DFT results

Within r2SCAN meta-GGA, Al2NP (Pmc2_1) is found to have a conduction-band effective mass of 0.26 m_e. Within GAM, Be2CdZnS4 (beryllium cadmium zinc sulfide) (P3m1) is found to have a conduction-band effective mass of 0.34 m_e. ordered AlP0.6Sb0.4 (R3m) was studied in HSE06 hybrid DFT, where its conduction-band effective mass equals 0.35 m_e. Within r2SCAN meta-GGA, MgCdZn3S5 (magnesium cadmium zinc sulfide) (R3m) is found to have a conduction-band effective mass of 0.21 m_e. Within LAK, MgLuNO (P4/mmm) is found to have a conduction-band effective mass of 0.28 m_e. Within DFT (PBEsol), CsLiZrBr4Cl2 (C2) (remark: doubtful) is found to have a conduction-band effective mass of 3.04 m_e. Ag3TeF (R3) was studied in r2SCAN meta-GGA, where its conduction-band effective mass equals 0.49 m_e. Within r2SCAN+rVV10, Sn2Pb3Se2Te3 (R3m) is found to have a conduction-band effective mass of 0.13 m_e.